Simulation summary

- TiHf2CN2 (space group #164), neutral Va_Hf center, 24-site supercell: DFT-PBE average outward displacement of the defect's nearest neighbors 0.089 Å, maximum change in position of a host atom 0.125 Å
- ThCr2Si2-type Ru2BaAs2, neutral Ba_i center, 25 atoms per supercell, pure elements as reference: DFT-r2SCAN (remark: doubtful: it includes the strain energy of another functional's geometry) defect formation enthalpy ΔHf 3.72 eV
- rutile WO2 (space group P42/mnm), (001) surface, 5.3 Å film: DFT-PBE (remark: doubtful: it includes the strain energy of another functional's geometry) surface energy 1.27 J m⁻²
- ordered Mg0.5Zn0.5ScAlO4 (space group #44): DFT-PBEsol formation enthalpy -3.01 eV/atom
- ordered AlSe0.5S0.5 (space group #156), sheet, 2L: HSE06@PBE computed minimum direct band gap 3.330 eV
- ordered Si0.5Sn0.5 (space group #160), neutral Va_Si center (next to 1 Si and 3 Sn), silicon-rich, 32 atoms/cell: PET-OMAD-S (machine-learned potential) defect formation enthalpy ΔHf 1.67 eV
- (11-20)-oriented ordered In0.5Ga0.5P surface (space group #156), thickness t = 8.1 Å: DFT-PBE conduction band minimum below the vacuum level 3.78 eV
- Sc2YInO6 (space group R3): DFT (LDA) volume per atom 12.2 Å³/atom
- CdBaAsF (space group #129), Cu_Cd center, 1/8 substitution: MACE-MPA-0+D3(BJ) (machine-learned potential) substitution energy E_sub 0.90 eV
- LiMg2Ag3 (space group P-3m1): DFT (LDA) formation enthalpy -0.26 eV/atom
- B2 YRh (space group Pm-3m), (110) surface, 19.1 Å film: DFT-PBE (remark: doubtful: it includes the strain energy of another functional's geometry) surface energy 1.21 J m⁻²
- ferroelectric LiTaO3 (space group R3c), (11-20) surface, 5.1 Å film: DFT-PBE (remark: doubtful: it includes the strain energy of another functional's geometry) surface energy 1.01 J m⁻²
- Fe2PtNi (space group Pmmm), (110) surface, 6.3 Å film: DFT-PBEsol ⟨dNN⟩ 2.480 Å, distance between the top and bottom atomic planes of the slab 4.284 Å, smallest interatomic separation 2.440 Å
- diamond cubic Si (space group Fd-3m), (111) surface, 12.6 Å film, hydrogen-capped: LAK ionization potential (IP) 5.04 eV
- Bi2Te3 (space group #166), sheet, 3L: PBE+D3(BJ) ionization potential (IP) 4.90 eV [measured: Bi2Te3 (R-3m): ionisation energy = 5.3 eV (photoemission threshold)]
- ordered Bi2Te0.5S1.5Se (space group #10): PBE+D3(BJ) average distance from Te to its 3 nearest neighbors 3.124 Å, average distance from S to its 3 nearest neighbors 2.835 Å